First-principles data

* Ac6OsO12 in R-3: HSE06 calculated least direct gap 1.54 eV
* Cs2P3Se6 in P2_1/c: HSE06 calculated least direct gap 2.27 eV, calculated band gap with spin-orbit coupling 2.18 eV
* Ba2LaPuO6 in P21/c: r²SCAN calculated least direct gap 1.42 eV, calculated band gap with spin-orbit coupling 1.39 eV
* (NH4)2CrO4 in C2/m: HSE06 calculated least direct gap 4.53 eV, calculated band gap with spin-orbit coupling 4.36 eV
* BiScV2O8 in P-3m1: HSE06 calculated least direct gap 4.25 eV, calculated band gap with spin-orbit coupling 3.37 eV, calculated least direct gap with spin-orbit coupling 3.62 eV
* K2CdGeTe4 in I-42m: HSE06 calculated least direct gap 1.31 eV, calculated band gap with spin-orbit coupling 0.98 eV, calculated least direct gap with spin-orbit coupling 1.26 eV
* SrMn7N10 in Pc: HSE06 calculated least direct gap 0.45 eV
* C9H8N3O5SV in P2_1/m: HSE06 calculated least direct gap 1.41 eV, calculated band gap with spin-orbit coupling 1.41 eV
* La2(HPO3)3·H2O in C2/c: HSE06 calculated least direct gap 7.25 eV, calculated band gap with spin-orbit coupling 7.22 eV
* Zn2SeS in P-4m2: GW (G0W0@r2SCAN) calculated least direct gap 3.09 eV, quasiparticle weight at valence top 0.79, quasiparticle weight at conduction bottom 0.81, calculated band gap with spin-orbit coupling 3.01 eV, calculated least direct gap with spin-orbit coupling 3.01 eV
* Ca2LaAgTe4 in P2/m: HSE06 calculated least direct gap 1.48 eV, calculated band gap with spin-orbit coupling 1.17 eV, calculated least direct gap with spin-orbit coupling 1.22 eV
* Ba2Ca2P2Se in I4/mmm: HSE06 calculated least direct gap 1.16 eV, calculated band gap with spin-orbit coupling 1.00 eV
* Na3Pr2NdSe6 in C2/m: HSE06 (remark: 4f levels left out) calculated least direct gap 2.89 eV
* La5O4(TeO3)2Cl3 in C2/m: HSE06 calculated least direct gap 4.97 eV, calculated band gap with spin-orbit coupling 4.84 eV, calculated least direct gap with spin-orbit coupling 4.93 eV
* Pb2GeF8 in C2/m: r²SCAN calculated least direct gap 5.34 eV, calculated band gap with spin-orbit coupling 4.85 eV
* NaHgPO4 in Cmcm: HSE06 calculated least direct gap 3.63 eV, calculated band gap with spin-orbit coupling 3.27 eV, calculated least direct gap with spin-orbit coupling 3.64 eV